Computed values

[HSE06] YCo2NiB (P4/mmm), lattice parameters set to YRh2NiB values: density of states within about 0.2 eV of the Fermi level = 0.321 states/eV per atom, spin polarisation near the Fermi level = -24.45 %, largest spin moment on one atom = 2.046 μB
[rVV10] CoNi2Ga (P4/mmm), ε_[001] = -2%, uniaxial: density of states within about 0.2 eV of the Fermi level = 1.158 states/eV per atom, mean Fermi velocity = 1.903 10⁵ m/s, spin polarisation near the Fermi level = -76.32 %, largest spin moment on one atom = 1.319 μB, energy relative to the unstrained cell = 1.711 meV/atom, uniaxial stress, positive in tension = -2.218 GPa
[WC] TiCoAl5 (P4/mmm): density of states within about 0.2 eV of the Fermi level = 0.397 states/eV per atom
[r²SCAN] W2Nb (Cmcm), +2.4% biaxial strain in the (100) plane, other dimensions held: density of states within about 0.2 eV of the Fermi level = 0.451 states/eV per atom, energy relative to the unstrained cell = 35.32 meV/atom, mean in-plane stress, positive in tension = 13.42 GPa